DFT results

Q: What does SevenNet-0 (machine-learned potential) give for a 2D sheet of NiClI (+0.5% biaxial strain in its plane)?
A: The energy relative to the unstrained cell is 0.368 meV/atom and the mean in-plane stress, positive in tension is 0.293 N/m.

Task: estimate the PET-OMAD-S+D3(BJ) (machine-learned potential) result for 4H-SiC in P6_3mc, no. 186 (+2.4% biaxial strain in the (0001) plane, other dimensions held).
Answer: energy relative to the unstrained cell 20.96 meV/atom and mean in-plane stress, positive in tension 13.07 GPa

Task: estimate the DFT-PBE result for cubic Y4Bi3Sb in Pm-3m, no. 221 (+1.5% shear strain between [110] and [001]).
Answer: energy relative to the unstrained cell -0.065 meV/atom and shear stress 0.112 GPa

Q: What does DFT-PBE give for orthorhombic SrSnO3 in Imma, no. 74 (+2.4% uniaxial strain along [100], other dimensions held) (remark: doubtful)?
A: The energy relative to the unstrained cell is 5.437 meV/atom.

Task: estimate the DFT-PBE result for monoclinic FeNiSi2 in P2_1, no. 4 (+2% uniaxial strain along [100]).
Answer: energy relative to the unstrained cell 3.510 meV/atom and uniaxial stress, positive in tension 5.036 GPa

Q: What does SevenNet-0 (machine-learned potential) give for trigonal Sn3STe2 in P-3m1, no. 164 (+2% uniaxial strain along [0001], other dimensions held)?
A: The energy relative to the unstrained cell is 2.119 meV/atom and the uniaxial stress, positive in tension is 1.131 GPa.

Q: What does GFN1-xTB (tight binding) give for trigonal GeSi2 in P3m1, no. 156 (-1.6% biaxial strain in the (11-20) plane)?
A: The energy relative to the unstrained cell is 5.851 meV/atom and the mean in-plane stress, positive in tension is -2.586 GPa.

Q: What does DFT (r2SCAN) give for a 2D sheet of HfSeTe (+3% biaxial strain in its plane) (remark: doubtful)?
A: The energy relative to the unstrained cell is 18.37 meV/atom.

Task: estimate the PBE+D3(BJ) result for rhombohedral BiSb3S3Te3 in R3m, no. 160 (-3% uniaxial strain along [100], other dimensions held).
Answer: energy relative to the unstrained cell 7.152 meV/atom and uniaxial stress, positive in tension -2.819 GPa

Task: estimate the DFT-PBEsol result for α-LiAlO2 in R-3m (-1.5% uniaxial strain along [0001], other dimensions held).
Answer: energy relative to the unstrained cell 1.362 meV/atom and uniaxial stress, positive in tension -3.717 GPa

Q: What does SevenNet-0+D3(BJ) (machine-learned potential) give for trigonal WMoSe2Te2 in P3m1, no. 156 (+2.25% shear strain between [11-20] and [0001])?
A: The energy relative to the unstrained cell is 0.380 meV/atom and the shear stress is 0.233 GPa.

Task: estimate the WC result for GaAl3N4 in P3m1 (+1.6% uniaxial strain along [0001]).
Answer: energy relative to the unstrained cell 2.874 meV/atom and uniaxial stress, positive in tension 5.353 GPa

Q: What does DFT-PBEsol give for Y2Se2HI in Pmm2 (+1.5% biaxial strain in the (010) plane)?
A: The energy relative to the unstrained cell is 2.718 meV/atom and the mean in-plane stress, positive in tension is 1.303 GPa.

Q: What does CHGNet 0.3.0 (machine-learned potential) give for orthorhombic SrZrO3 in Cmcm, no. 63 (-2.25% biaxial strain in the (001) plane)?
A: The energy relative to the unstrained cell is 10.41 meV/atom and the mean in-plane stress, positive in tension is -5.189 GPa.

Task: estimate the DFT (r2SCAN) result for Bi2FeAlO6 in R3 (+3% biaxial strain in the (0001) plane, other dimensions held) (remark: not the ground state; doubtful: two programs disagree under PBEsol).
Answer: energy relative to the unstrained cell 22.09 meV/atom

Q: What does PET-MAD-S 1.6 (machine-learned potential) give for rhombohedral CdZnSeTe in R3m, no. 160 (+0.8% biaxial strain in the (0001) plane)?
A: The energy relative to the unstrained cell is 1.019 meV/atom and the mean in-plane stress, positive in tension is 0.701 GPa.